- amorphous In-Ga oxide (In:Ga = 1:1), Ga atom (bonded to 4 O; 3.42 Å from the defect) at an O vacancy holding two H (charge +2; as one H on metal and a hydroxyl; the missing O was bonded to 2 In and 2 Ga; nearest metals Ga at 2.0 Å, In at 2.3 Å, Ga at 2.3 Å, In at 3.0 Å and In at 3.3 Å): r²SCAN (remark: not checked against measurements; a learned potential made the glass; without the cell's charged background, about 0.2 eV higher per unit of positive charge; with the core hole its sign may differ) initial-state Ga 1s binding energy relative to the average for gallium in the defect-free film -0.08 eV, initial-state Ga 1s core-level binding energy shift relative to the same atom in the defect-free structure 0.23 eV
- amorphous Ga-Zn oxide (Ga:Zn = 2:1), Ga atom (bonded to 4 O; 3.72 Å from the defect) at interstitial H (charge +1; as a hydroxyl; nearest metals Ga at 2.2 Å, Ga at 2.4 Å, Ga at 2.6 Å, Ga at 3.1 Å and Zn at 3.3 Å): r²SCAN (remark: not checked against measurements; a learned potential made the glass; without the cell's charged background, about 0.2 eV higher per unit of positive charge; with the core hole its sign may differ) initial-state Ga 1s binding energy relative to the average for gallium in the defect-free film 0.06 eV, initial-state Ga 1s core-level binding energy shift relative to the same atom in the defect-free structure -0.07 eV